DFT results

the gas-phase dissociative ionization e⁻ + ZrClI → ZrI⁺ + Cl + 2 e⁻ by ωB97M-V//ωB97X-D3(BJ) (remark: not checked against measurements) => 0 K thermochemical threshold energy 11.79 eV
process e⁻ + WO(OH)2 → WO(OH) + OH⁻ (dissociative attachment, gas phase) by PBE0-D3(BJ)//ωB97X-D3(BJ) (remark: not checked against measurements) => 0 K thermochemical threshold energy 3.50 eV
gas-phase dissociative ionization e⁻ + AlH(vinyl) → AlH⁺ + C2H3 + 2 e⁻ by B2GP-PLYP-D3(BJ)//ωB97X-D3(BJ) (remark: not checked against measurements) => 0 K thermochemical threshold energy 10.49 eV
the gas-phase dissociative electron attachment e⁻ + MgCl(NH2) → MgCl⁻ + NH2 by r2SCAN-D4//ωB97X-D3(BJ) (remark: not checked against measurements) => 0 K thermochemical threshold energy 1.92 eV
reaction Mo(CO)5(N2)(g) + e⁻ → Mo(CO)5⁻(g) + N2⁺(g) + e⁻ by B2GP-PLYP-D3(BJ)//ωB97X-D3(BJ) (remark: not checked against measurements) => 0 K thermochemical threshold energy 14.55 eV
the gas-phase dissociative electron attachment e⁻ + Ir(SiH3)(CO) → Ir(SiH3)⁻ + CO by B2GP-PLYP-D3(BJ)//ωB97X-D3(BJ) (remark: not checked against measurements) => 0 K thermochemical threshold energy 0.87 eV
the gas-phase ion-pair formation e⁻ + SiF4(NHMe2) → SiF4⁻ + HNMe2⁺ + e⁻ by ωB97M-V//ωB97X-D3(BJ) (remark: not checked against measurements) => 0 K thermochemical threshold energy 9.10 eV
the gas-phase dissociative ionization e⁻ + Sb(vinyl) → Sb + C2H3⁺ + 2 e⁻ by B2GP-PLYP-D3(BJ)//ωB97X-D3(BJ) (remark: not checked against measurements) => 0 K thermochemical threshold energy 11.05 eV
electron ionization of gaseous InH2(OH) with neutral loss of InH2 to leave OH⁺ and 2 free electrons by ωB97M-V//ωB97X-D3(BJ) (remark: not checked against measurements) => 0 K thermochemical threshold energy 16.90 eV
gas-phase dissociative ionization e⁻ + FeCp(OH) → Fe(OH) + Cp⁺ + 2 e⁻ by B2GP-PLYP-D3(BJ)//ωB97X-D3(BJ) (remark: not checked against measurements; a ground state's spin is unsure) => 0 K thermochemical threshold energy 11.79 eV
gas-phase dissociative electron attachment e⁻ + Sn(allyl)Cl3 → SnCl3⁻ + allyl by PBE0-D3(BJ)//ωB97X-D3(BJ) (remark: not checked against measurements) => 0 K thermochemical threshold energy -1.88 eV
dissociation of an isolated SiF(NH2)2 molecule into Si(NH2)2 and F⁻ upon capture of a free electron by r2SCAN-D4//ωB97X-D3(BJ) (remark: not checked against measurements) => 0 K thermochemical threshold energy 1.50 eV